Calculated properties

| Crystal | Functional | net magnetization [Bohr magnetons per atom] |
|---|---|---|
| Heusler GaNi2V | r²SCANh | 0.18 |